First-principles data

When TiCoGe in P6̄2m, No. 189 is calculated with WC, the density of states within about 0.4 eV of the Fermi level is 0.800 states/eV per atom, the spin polarisation near the Fermi level is 5.00 % and the largest spin moment on one atom is 0.262 μB.
When the (111) surface of Ni in Fm-3m (10.0 Å film) is calculated with DFT (PBEsol), the density of states within about 0.2 eV of the Fermi level is 1.732 states/eV per atom, the spin polarisation near the Fermi level is -80.95 % and the largest spin moment on one atom is 0.694 μB.
We ran DFT (PBEsol) on Ti₂W₃ in C2/m, No. 12 and found that its energy of formation is -0.1 eV/atom.
Experiment gives SiO2 (amorphous) an electron mass of 0.5 m_e (film, tunnelling effective mass, thermally grown thin oxide, Fowler-Nordheim tunnelling). When SiO2 in P6322 is calculated with DFT (PBE), the mean electron mass is 0.56 m_e.
When CaMg₂As₂ in P3̄m1, No. 164 is calculated with PBE0@PBE, the calculated widest gap near the Fermi level is 2.639 eV and the calculated gap between filled and empty levels is 2.639 eV.
We ran PBE+D3(BJ) on the (11-20) surface of Hg3S2Te in P3m1 (8.5 Å film) and found that its electron affinity is 4.4 eV.
We ran r2SCAN meta-GGA on a neutral iridium vacancy (VIr) in A15 Nb₃Ir (supercell of 32 atoms) and found that its mean outward shift of the defect site's first shell of neighbours is 0.014 Å and its largest shift of a host atom is 0.015 Å.
When an ultrathin sheet of ordered W₀.₅Mo₀.₅SeTe in Pmn2₁, No. 31 (thickness of 2 layers) is calculated with HSE06 hybrid DFT (remark: doubtful: the step to a band edge, which was taken from another method's bands, may not hold here), the calculated band gap is 0.0 eV.